Simulation summary

| Crystal | Symmetry | System | Theory | Remark | Result |
|---|---|---|---|---|---|
| cubic diamond (carbon) | - | Zr_C, total magnetic moment 0 μB for q = 0 and 1 μB for q = -1 | HISS + one-dimensional multiphonon theory with HSE06 coupling | such values missed their lab check badly, and real capture can be far faster | direct multiphonon-emission cross section for conduction-band electron capture at 300 K, q = 0 5.9e-15 cm² |
| ferroelectric orthorhombic hafnium(IV) oxide | - | C_O, O site surrounded by 4 Hf atoms averaging 2.18 Å away, m_tot(q = +3) = 1 μB, m_tot(q = +2) = 0 μB | DD-r2SCAN + one-dimensional multiphonon theory with HSE06 coupling | it has rearranged away from the named sites; other routes probably dominate; such values missed their lab check badly, and real capture can be far faster | direct multiphonon-emission cross section for conduction-band electron capture at 300 K, q = +3 1.9e-24 cm² |
| GaN (gallium mononitride) | - | nearest-neighbor Li_Ga–O_N pair, total magnetic moment 1 μB for q = 0 and 0 μB for q = -1 | HISS + one-dimensional multiphonon theory with HSE06 coupling | from an extrapolated curve; near or past the s-wave limit, so it only shows fast capture; such values missed their lab check badly, and real capture can be far faster | hole capture cross section by direct multiphonon emission at 300 K for the defect in charge state -1 1.9e-14 cm² |
| alpha-Al2O3 | R-3c | Ag on Al's site, net spin 2 μB at charge 0 and 1 μB at charge -1 | r2SCAN + one-dimensional multiphonon theory with HSE06 coupling | other routes probably dominate; depends on where the coupling is taken; such values missed their lab check badly, and real capture can be far faster | hole capture cross section by direct multiphonon emission at 300 K for the defect in charge state -1 6.2e-21 cm² |
| ZnTe (zinc telluride) | - | Cl_Te, total magnetic moment 1 μB for q = 0 and 0 μB for q = -1 | HSE06 + one-dimensional multiphonon theory | one charge is never the lowest (negative U); one vibration describes it poorly; such values missed their lab check badly, and real capture can be far faster | direct multiphonon-emission cross section for conduction-band electron capture at 300 K, q = 0 1.4e-16 cm²; direct multiphonon-emission cross section for conduction-band electron capture at 150 K, q = 0 1.4e-19 cm²; direct multiphonon-emission cross section for conduction-band electron capture at 450 K, q = 0 1.2e-15 cm²; Cn (300 K, direct multiphonon capture, defect charge q = 0 before capture) 4.9e-09 cm³/s; Eσ for electron capture near 300 K, initial charge state q = 0 0.17 eV |
| β-trisilicon tetranitride | - | nearest-neighbor Mg_Si–Ti_Si pair, total magnetic moment 0 μB for q = -2 and 1 μB for q = -3 | DD-r2SCAN + one-dimensional multiphonon theory with HSE06 coupling | the pair isn't bound at some charges; the repulsion is overstated; such values missed their lab check badly, and real capture can be far faster | direct multiphonon-emission cross section for conduction-band electron capture at 300 K, q = -2 3.8e-21 cm² |
| cubic yttrium sesquioxide | - | Fe_Y, Y site in a shell of 6 O, mean radius 2.28 Å, charge states -1 and -2 with net moments of 4 μB and 3 μB respectively, the -1 state being metastable | DD-r2SCAN + one-dimensional multiphonon theory with HSE06 coupling | a lower electronic state was found; a real capture probably passes through an excited state; such values missed their lab check badly, and real capture can be far faster | direct multiphonon-emission cross section for conduction-band electron capture at 300 K, q = -1 1.7e-18 cm² |
| zinc-blende GaP | F-43m | Ag on Ga's site, net spin 1 μB at charge -1 and 0 μB at charge -2 | r2SCAN + one-dimensional multiphonon theory with HSE06 coupling | from an extrapolated curve; other routes probably dominate; such values missed their lab check badly, and real capture can be far faster | hole capture cross section by direct multiphonon emission at 300 K for the defect in charge state -2 2.7e-21 cm² |
| wurtzite AlN | P63mc | vacancy of Al next to a vacancy of N, net spin 0 μB at charge 0 and 1 μB at charge -1 | DD-r2SCAN + one-dimensional multiphonon theory with HSE06 coupling | a lower electronic state was found; depends on where the coupling is taken; such values missed their lab check badly, and real capture can be far faster | direct multiphonon-emission cross section for conduction-band electron capture at 300 K, q = 0 3.9e-24 cm² |
| GaAs (gallium monoarsenide) | - | nearest-neighbor Ga_As–H_i pair, total magnetic moment 1 μB for q = 0 and 0 μB for q = -1 | r2SCAN + one-dimensional multiphonon theory with HSE06 coupling | other routes probably dominate; depends on where the coupling is taken; such values missed their lab check badly, and real capture can be far faster | direct multiphonon-emission cross section for conduction-band electron capture at 300 K, q = 0 2e-22 cm² |
| zinc-blende SiGe | F-43m | vacancy of Ge next to a vacancy of Ge, an ordered alloy, net spin 0 μB at charge 0 and 1 μB at charge -1 | HSE06 + one-dimensional multiphonon theory | the same atoms are lower as another defect; the spin is unsure; may be a broken-symmetry spin state; from an extrapolated curve; other routes probably dominate; such values missed their lab check badly, and real capture can be far faster | hole capture cross section by direct multiphonon emission at 300 K for the defect in charge state -1 3.8e-15 cm²; hole capture cross section by direct multiphonon emission at 150 K for the defect in charge state -1 6e-16 cm²; hole capture cross section by direct multiphonon emission at 450 K for the defect in charge state -1 1.1e-14 cm²; direct multiphonon rate coefficient for hole capture at T = 300 K into the defect with initial charge q = -1 6.6e-08 cm³/s; thermal activation energy of σp near 300 K, hole capture by the defect in charge state -1 0.07 eV |
| Ge (germanium) | - | nearest-neighbor In_Ge–In_Ge pair, total magnetic moment 0 μB for q = 0 and 1 μB for q = -1 | HISS + one-dimensional multiphonon theory with HSE06 coupling | the pair isn't bound at some charges; from an extrapolated curve; other routes probably dominate; such values missed their lab check badly, and real capture can be far faster | direct multiphonon-emission cross section for conduction-band electron capture at 300 K, q = 0 1.3e-18 cm² |